| Crystal | Symmetry | Method | Calculated band gap [eV] |
|---|---|---|---|
| C<sub>6</sub>H<sub>6</sub>N<sub>2</sub>O<sub>5</sub> | P-1, triclinic | r2SCAN+rVV10 | 2.6 |